DFT results

Mg3CdTe4 (P-43m), Ge on Mg's site, an ordered alloy | DD-RSH-CAM | full width at half maximum of the emission band at 300 K for electron capture at charge +1: 0.33 eV